Calculated properties

amorphous In-Ga-Zn oxide (In:Ga:Zn = 2:1:2), O atom (bonded to 2 In and 1 Ga; to 2 In, 1 Ga and 1 Zn without the defect; 2.34 Å from the defect) at an O vacancy holding one H (charge -1; as H on metal; the missing O was bonded to 2 In, 1 Ga and 1 Zn; nearest metals Zn at 1.9 Å, In at 2.0 Å, In at 2.5 Å, Ga at 2.6 Å and Zn at 3.2 Å)
functional: LAK on r2SCAN geometries
remark: such values missed their lab check; a learned potential made the glass; metals trap two of the electrons, and in HSE06 such forms are almost never as stable as charge +1
quadrupole coupling C_Q of ¹⁷O: 4.23 MHz